Calculated properties

PBEsol on HSE06 geometries predicts that the Vac_O-Zr_Hf complex in monoclinic HfO2 (space group P21/c) (charge +1, spin 1/2, on the O site with 3 Hf at a mean 2.08 Å, about C1 symmetry, nucleus: Hf with 6 O at 2.03 to 2.22 Å, 3.43 Å from the atom with the most spin) has a Voronoi spin population of the atom of 0.179 electrons.

DD-PBE0 on HSE06 geometries gives a vacancy of P next to interstitial H in zinc-blende InP (space group F-43m) (charge +1, spin 1/2, about Cs symmetry, nucleus: In with 4 P at 2.56 to 2.57 Å, 4.26 Å from the atom with the most spin) (remark: this charge is never the stable one) a Voronoi spin population of the atom of 0.015 electrons.

r²SCAN on HSE06 geometries gives the Vac_N-Ga_Al complex in w-AlN (charge +2, spin 1/2, about Cs symmetry, nucleus: Al with 4 N at 1.87 to 1.92 Å, 6.35 Å from the atom with the most spin, mean of 2 alike) a Voronoi spin population of the atom of 0.003 electrons.

HSE06 predicts that the Sb_Si-Au_Si complex in c-Si (charge -1, spin 1/2, about Cs symmetry, nucleus: Si with 4 Si at 2.32 to 2.36 Å, 3.84 Å from the atom with the most spin, mean of 2 alike) has a Voronoi spin population of the atom of 0.017 electrons, a net s-electron spin within the atom's projector augmented-wave sphere of 0.002 electrons and a p-projected spin magnetization within the atom's PAW sphere of 0.007 electrons.

DD-PBE0 on HSE06 geometries predicts that interstitial vanadium in zinc-blende SiGe (an ordered alloy, charge +1, spin 2, about Td symmetry, nucleus: Ge with 4 Si at 2.40 to 2.46 Å and 1 V at 2.81 Å, 2.81 Å from the atom with the most spin, mean of 6 alike) (remark: the ground state is unsure; a mean over unlike nuclei or directions) has a Voronoi spin population of the atom of 0.072 electrons.

DD-PBE0 on HSE06 geometries gives Ga on As's site next to Ga on As's site in zinc-blende GaAs (space group F-43m) (charge -1, spin 1/2, about C1 symmetry, nucleus: Ga with 4 Ga at 2.37 to 2.53 Å, part of the defect, 3.59 Å from the atom with the most spin) (remark: sensitive to the k-mesh) a Voronoi spin population of the atom of 0.012 electrons.

HSE06 gives the H_i-Al_Hf complex in HfZrO4 (space group Pc) (polar orthorhombic phase, Hf and Zr in alternate (001) planes, charge -1, spin 1/2, about C1 symmetry, nucleus: Hf with 7 O at 2.06 to 2.34 Å, 3.28 Å from the atom with the most spin) (remark: this charge is never the stable one) a Voronoi spin population of the atom of 0.072 electrons, a p-projected spin magnetization within the atom's PAW sphere of 0.001 electrons and a d-projected spin magnetization within the atom's PAW sphere of 0.063 electrons.

HSE06 predicts that Hf on Zr's site next to Ti on Zr's site in monoclinic ZrO2 (space group P21/c) (charge -1, spin 1/2, about C1 symmetry, nucleus: Hf with 7 O at 2.07 to 2.26 Å, part of the defect, 3.43 Å from the atom with the most spin) has a Voronoi spin population of the atom of 0.000 electrons.

DD-PBE0 on HSE06 geometries predicts that the Mg_Si-C_Si complex in 4H-SiC (space group P63mc) (4H polytype, charge 0, spin 1, on the hexagonal site of Si and the quasi-cubic site of Si, about C1 symmetry, nucleus: Si with 4 C at 1.82 to 1.89 Å, 1.86 Å from the atom with the most spin) (remark: the ground state is unsure) has a Voronoi spin population of the atom of 0.011 electrons.

DD-PBE0 on HSE06 geometries gives the Ge_La-Ge_La complex in A-type La2O3 (charge -1, spin 1/2, about C1 symmetry, nucleus: La with 7 O at 2.33 to 2.88 Å, 3.81 Å from the atom with the most spin) (remark: this charge is never the stable one) a Voronoi spin population of the atom of 0.008 electrons.

HSE06 gives the point defect Sn_P in 3C-GaP (charge 0, spin 1/2, about C1 symmetry, nucleus: P with 4 Ga at 2.35 to 2.37 Å, 3.84 Å from the atom with the most spin) a Voronoi spin population of the atom of 0.040 electrons, a net s-electron spin within the atom's projector augmented-wave sphere of 0.002 electrons, a p-projected spin magnetization within the atom's PAW sphere of 0.024 electrons and a d-projected spin magnetization within the atom's PAW sphere of 0.001 electrons.

DD-PBE0 on HSE06 geometries gives interstitial Zn in diamond-cubic Ge (space group Fd-3m) (at the measured lattice, charge +1, spin 1/2, about Td symmetry, nucleus: Ge with 4 Ge at 2.45 to 2.51 Å and 1 Zn at 2.87 Å, 2.87 Å from the atom with the most spin, mean of 6 alike) (remark: probably depends on the cell's size) a Voronoi spin population of the atom of 0.011 electrons.

PBEsol on HSE06 geometries gives the point defect Ti_Hf in zircon-type HfSiO4 (charge -1, spin 1/2, about D2d symmetry, nucleus: Si with 4 O at 1.61 to 1.63 Å, 2.97 Å from the atom with the most spin, mean of 2 alike) a Voronoi spin population of the atom of 0.000 electrons.

r²SCAN on HSE06 geometries predicts that the B_Mg-Al_Mg complex in rock-salt MgO (charge +1, spin 1/2, about Cs symmetry, nucleus: Al with 6 O at 1.91 to 2.07 Å, part of the defect, 3.5 Å from the atom with the most spin) has a Voronoi spin population of the atom of -0.001 electrons.

HSE06 gives the N_O-Ag_Zn complex in wurtzite ZnO (space group P63mc) (charge 0, spin 1, about C1 symmetry, nucleus: Ag with 1 N at 2.02 Å and 3 O at 2.15 to 2.25 Å, part of the defect, 2.02 Å from the atom with the most spin) (remark: the ground state is unsure) a Voronoi spin population of the atom of 0.436 electrons, a net s-electron spin within the atom's projector augmented-wave sphere of 0.001 electrons, a p-projected spin magnetization within the atom's PAW sphere of 0.015 electrons, a d-projected spin magnetization within the atom's PAW sphere of 0.388 electrons and an atomic f spin population ρ_f (PAW sphere) of 0.002 electrons.

r²SCAN on HSE06 geometries gives the O_i-Zr_Si complex in alpha-quartz SiO2 (space group P3221) (charge +1, spin 1/2, about C1 symmetry, nucleus: Si with 4 O at 1.60 to 1.63 Å, 4.16 Å from the atom with the most spin) a Voronoi spin population of the atom of 0.000 electrons.